| Crystal | System | Theory | Average length of the Mn–C bonds [Å] | Minimum intermolecular O–H distance [Å] | Minimum intermolecular C–H distance [Å] | Closest intermolecular C···C contact [Å] | Minimum intermolecular Mn–C distance [Å] |
|---|---|---|---|---|---|---|---|
| solid Mn(C7H11)(CO)3 (C7H11 has SMILES C=C(C)[CH-]C(=C)C) | molecular crystal, space group P21/m, 2 formula units per primitive cell | rev-vdW-DF2 | 2.031 | 2.42 | 2.99 | 3.56 | 4.38 |